At the GGA-PBEsol level, the Σ33(554)[11̄0] symmetric tilt GB in bcc W (remark: the same calculation in r2SCAN missed its lab check) shows a grain boundary energy of 2.648 J/m².
According to r²SCAN, the Σ3 [11̄0] (11 11 1̄)/(115) asymmetric tilt boundary in fcc iridium (remark: this method missed its lab check; may include another fault beside the boundary) has a grain boundary energy of 1.185 J/m² and an excess volume per area of 0.18 Å.
At the r²SCAN level, the Σ29 (520)[001] symmetric tilt grain boundary in CsCl-type RhAl (remark: not checked against measurements) shows a grain boundary energy of 1.643 J/m² and an excess volume per area of 0.51 Å.